Computed values

Calculations on Sn2GeTe3 (P-3m1) (+1% uniaxial strain along [0001]) with r²SCAN yield an axial stress under uniaxial loading (tensile positive) of 0.266 GPa. Calculations on Y2Cr3Ge5 (C2/c, monoclinic) with GGA-PBE yield a cell parameter a of 13.89 angstrom, a b lattice parameter of 9.829 angstrom, a lattice constant c of 5.688 angstrom and a conventional unit cell angle β of 114.1 deg. With mBJ, we obtain for elpasolite Cs2KInF6 (Fm-3m) (+4.5% shear strain between [110] and [001]) (remark: doubtful) a direction-averaged hole mass mh (harmonic mean) of 4.227 m_0. With HSE, we obtain for ZrGe3O8 (C222, orthorhombic) a theoretical band gap of 4.01 eV.